Crystal; Symmetry; Case; Functional; Remark; Result
loss of F⁻ from WFCl on gas-phase electron attachment to leave neutral WCl; -; -; CCSD(T)//ωB97X-D3(BJ); "not checked against measurements; includes a large, rough spin-orbit shift; a ground state's spin is unsure"; thermochemical threshold at 0 K 2.68 eV
the gas-phase reaction B(SH)3 → B(SH)2 + SH; -; -; PBE0-D3(BJ); -; "B-S bond distance to the departing ligand in the reactant complex 1.801 Å; total Mayer-Wiberg bond order to the leaving ligand 1.26; relaxed force constant of the bond that breaks 320 N/m; Σq_Bader over the atoms of the leaving ligand, reactant state -0.58 e; bond snapping energy (electronic, unrelaxed fragments) 436 kJ mol⁻¹"
gas-phase dissociative electron attachment e⁻ + OsMe2 → OsMe⁻ + CH3; -; -; ωB97M-V//ωB97X-D3(BJ); "not checked against measurements; a ground state's spin is unsure"; thermochemical threshold at 0 K 1.75 eV
decomposition of adsorbed Al(N(CH₃)₂)3Cl to adsorbed Al(N(CH₃)₂)2Cl and adsorbed N(CH₃)₂ on RhAl(110) terminated by both Al and Rh; -; -; r2SCAN+rVV10//rev-vdW-DF2; this method puts whole depositions too far uphill; reaction energy relative to isolated adsorbed species, without coadsorbate interactions -0.34 eV
dissociation of cyclo[C(CH₂CH₃)(SiCl₂)CHCHCHCH]* into cyclo[C(CH₂CH₃)(SiCl)CHCHCHCH]* and Cl* on the Ru/Si-terminated (110) slab of CsCl-type RuSi; -; -; rev-vdW-DF2; this method missed its lab check; energy barrier for the surface reaction from the adsorbed initial state 0.58 eV
zircon (ZrSiO₄); -; O vacancy defect, charge 0, atom: Si with 3 O at 1.67 to 1.68 Å, 1.4 Å from the defect; HSE06 ΔSCF on r2SCAN geometries; "such values missed their lab check; the frozen core may make Si's shifts 10 to 20% too large"; ΔEB(Si 2p) relative to the perfect crystal -1.15 eV
trigonal YOF; -; Zn-on-Y substitution; r2SCAN; -; "distance between Zn and its nearest neighbor O in the +1 charge state 2.00 Å; distance of the Zn atom from the lattice site, charge +1 0.50 Å; distance between Zn and its nearest neighbor O in the -1 charge state 2.03 Å; distance of the Zn atom from the lattice site, charge -1 0.46 Å"
gaseous IrI4⁻; -; triplet, anion of: iridium tetraiodide; ωB97X-D3(BJ); a ground state's spin is unsure; "zero point energy (ZPE) 0.068 eV; smallest harmonic wavenumber 23 cm^-1; highest harmonic vibrational frequency 224 cm^-1"
the gas-phase dissociation TaCl3(NH2)⁺ → TaCl2(NH2)⁺ + Cl; -; -; ωB97M-V//ωB97X-D3(BJ); not checked against measurements; ΔE_diss(0 K) 4.61 eV
non-crystalline In–Ga–Zn oxide with [In]:[Ga]:[Zn] = 1:3:6; -; "O atom (neighbours Ga at 1.82 Å (which has 4 O), Ga at 1.84 Å (4 O), Zn at 2.12 Å (4 O); 2.24 Å from the defect) at an O vacancy (charge +2; the missing O was bonded to 1 Ga and 3 Zn; nearest metals Zn at 1.9 Å, Zn at 2.4 Å, Ga at 2.8 Å, Zn at 3.0 Å and Zn at 3.1 Å), 1 eV broadening, energy scale calibrated to ZnO's measured peak"; r2SCAN with half a core hole; "such values missed their lab check; a learned potential made the glass"; "oxygen K-edge XAS onset (0.25 Mb cross-section threshold) 532.28 eV; O K-edge absorption centroid position in the 528–548 eV window 539.07 eV; energy position of peak 1 of 2 in the O K-edge X-ray absorption near-edge structure 534.4 eV; O K-edge photoabsorption peak location (no. 2 of 2) 538.1 eV"
isolated system of one neutral phosphorus atom and one neutral technetium atom; -; lowest electronic state found; scalar-relativistic r2SCAN; -; "relative energy E_rel of the second-lowest vs. the lowest electronic configuration found at 1.5 Å 0.36 eV; relative energy E_rel of the second-lowest vs. the lowest electronic configuration found at 1.6 Å 0.33 eV; relative energy E_rel of the second-lowest vs. the lowest electronic configuration found at 1.8 Å 0.02 eV; relative energy E_rel of the second-lowest vs. the lowest electronic configuration found at 2 Å 0.18 eV"
LaPdCd₂; Cmcm; r2SCAN structure, axes a < c < b; HSE06; -; ballistic-limit conductance per cross-sectional area, current crossing the (111) plane 0.403 ×10¹⁵ S/m²
Rh(111) with adsorbed Al(CH₃)₂F; -; -; detailed balance with unit sticking on r2SCAN+rVV10//rev-vdW-DF2; "the same calculation in rev-vdW-DF2 missed its lab check on binding energies; some starts fell apart, so it may be short-lived; the slab's lower magnetic state isn't used"; "desorption rate constant at 200 °C, log10(k/s⁻¹) -7.6; desorption rate constant at 300 °C, log10(k/s⁻¹) -3.3; desorption rate constant at 400 °C, log10(k/s⁻¹) -0.2"
P_Al substitutional defect at the Σ7 (321)[1̄11] symmetric tilt GB in RuAl (CsCl type); -; one solute atom per 1.00 nm²; PBEsol; not checked against measurements; energy of the solute at its most stable segregation site minus that on a substitutional site in bulk RuAl -0.54 eV
HfSiO₄; I4₁/amd; N-on-O substitution, charge 0, spin 1/2, about Cs symmetry, nucleus: O with 1 Si at 1.62 Å and 2 Hf at 2.11 to 2.26 Å, 2.81 Å from the atom with the most spin, mean of 2 alike; HSE06; -; "isotropic hyperfine interaction with the oxygen-17 nucleus -2.26 MHz; axial component of the ¹⁷O hyperfine tensor, (A∥ − A_iso)/2 -2.67 MHz; net unpaired spin inside the atomic Voronoi polyhedron 0.013 electrons; p-orbital spin population in the atom's PAW sphere 0.011 electrons"
bare AlAs(110) surface; -; "reaction PH3(g) → PH2* + H* (dissociative adsorption; PH2 goes to the Al atom and H to the As atom) at two bonded surface atoms (bare Al and bare As), 1.36 nm² cell"; transition-state theory on r2SCAN+rVV10; this method missed its lab check on barriers; "log10 of the rate in s⁻¹ per unoccupied site for gas-phase reactant at 1 Torr crossing the barrier at 400 °C -0.4; log10 of the rate in s⁻¹ per unoccupied site for gas-phase reactant at 1 Torr crossing the barrier at 550 °C 0.2; log10 of the rate in s⁻¹ per unoccupied site for gas-phase reactant at 1 Torr crossing the barrier at 700 °C 0.7; log10[k(400 °C)/s⁻¹], starting from the adsorbed state 2.8; log10[k(550 °C)/s⁻¹], starting from the adsorbed state 4.6; log10[k(700 °C)/s⁻¹], starting from the adsorbed state 5.8"